First-principles data

1. Al₄AsP₃ (space group P3m1, #156): LDA average electron effective mass 0.33 m0
2. Nb₂CrMn (space group Fm3̄m, #225), -1% [001] uniaxial strain: HISS volume 14 A^3/atom
3. InB₃N₄ (space group P4̄3m, #215), external pressure of 3 GPa: GFN1-xTB (tight binding) volume 8 A^3/atom
4. Mg₂SeS (space group P4̄m2, #115), superlattice with 2/2 periodicity: r2SCAN calculated bandgap 3.6 eV
5. CaZrPd2 (space group P4/mmm): r2SCAN+rVV10 (remark: doubtful) mean Fermi speed 4.659 10⁵ m/s
6. NaAgBr2 (space group R-3m): AFQMC cohesive energy (E_coh) 2.835 eV/atom
7. IrPdSi (space group F-43m): SOGGA frequency of the lowest Γ-point optical mode (negative values denote imaginary frequencies) 214.0 1/cm
8. In₄AlN₅ (space group R3m, #160), -4.5% [11̄00] uniaxial strain: PBEsol frequency of the lowest Γ-point optical mode (negative values denote imaginary frequencies) 48.91 1/cm